r²SCAN run on trigonal NbLiO3, point defect Mn_Li (remark: this charge state isn't settled) finished: on-site magnetic moment of Mn in the -2 charge state, integrated over the PAW sphere = 4.40 Bohr magnetons